Simulation summary

[PBEsol] AlO6Y3 [R-3, no. 148] (remark: doubtful: it includes the strain energy of another functional's geometry): E_f = -3.38 eV per atom